{"formula": "rhombohedral Ti₃NbN₄(112̄0) slab", "sg": "R3̄m", "case": "film thickness 7.4 Å", "xc": "PET-OMat-S (machine-learned potential)", "surface energy [J/m^2]": 2.40}